[rev-vdW-DF2] PtPd2Al (P4/mmm), on the lattice of PtPd2In: lowest Γ-point phonon frequency excluding acoustic modes (imaginary reported as negative) = 73.26 cm-1
[PBEsol] SrPdZn (P-6m2): lowest Γ-point phonon frequency excluding acoustic modes (imaginary reported as negative) = 93.89 cm-1, basal-plane resistivity due to electron-phonon scattering at 300 K = 8.321 uOhm cm, phonon-induced electrical resistivity in the c direction at 300 K = 20.12 uOhm cm, e-ph coupling constant = 0.246, electronic mean free path at T = 300 K = 14.46 nm
[r2SCAN] SrRuP (P4/nmm), -2.4% biaxial strain in the (001) plane, other dimensions held: lowest Γ-point phonon frequency excluding acoustic modes (imaginary reported as negative) = 85.85 cm-1
[SG4] YMoC2 (P63/mmc): lowest Γ-point phonon frequency excluding acoustic modes (imaginary reported as negative) = 132.0 cm-1
[r2SCAN] InAl3N3Sb (Pm): lowest Γ-point phonon frequency excluding acoustic modes (imaginary reported as negative) = 66.00 cm-1
[PBEsol] Bi2Se3 (dibismuth triselenide) (P21/m), -1.5% biaxial strain in the (100) plane: lowest Γ-point phonon frequency excluding acoustic modes (imaginary reported as negative) = 36.69 cm-1
[PBEsol] Ba2LuAsO6 (Fm-3m): lowest Γ-point phonon frequency excluding acoustic modes (imaginary reported as negative) = 122.1 cm-1, average high-frequency dielectric constant = 4.612, mean phonon thermal conductivity κph at a temperature of 300 K = 7.778 W m-1 K-1, Tr(κL)/3 at 300 K with zero isotopic mass variance = 7.804 W m-1 K-1, long-wavelength refractive index n∞ averaged over polarisation directions = 2.148, Δn (ne − no) = 0.000
[rVV10] GeH3Cl (monochlorogermane) (Cmc21), at 3 GPa: lowest Γ-point phonon frequency excluding acoustic modes (imaginary reported as negative) = 60.91 cm-1
[PBEsol] TiSiC2 (P-4m2), at 10 GPa: lowest Γ-point phonon frequency excluding acoustic modes (imaginary reported as negative) = 249.3 cm-1, mean phonon thermal conductivity κph at a temperature of 300 K = 68.06 W m-1 K-1, lattice thermal conductivity perpendicular to the c axis at 300 K = 84.67 W m-1 K-1, Tr(κL)/3 at 300 K with zero isotopic mass variance = 72.48 W m-1 K-1
[MACE-MPA-0 (machine-learned potential)] CdGa2SiAs4 (I-42m): lowest Γ-point phonon frequency excluding acoustic modes (imaginary reported as negative) = 54.75 cm-1
[r2SCAN+D3(BJ)] RuNO2F6 (Cmmm), at 6 GPa: lowest Γ-point phonon frequency excluding acoustic modes (imaginary reported as negative) = -51.73 cm-1
[PBEsol] HfMoN2 (P-6): lowest Γ-point phonon frequency excluding acoustic modes (imaginary reported as negative) = 133.2 cm-1, basal-plane resistivity due to electron-phonon scattering at 300 K = 43.23 uOhm cm, phonon-induced electrical resistivity in the c direction at 300 K = 41.31 uOhm cm, e-ph coupling constant = 0.228, electronic mean free path at T = 300 K = 9.683 nm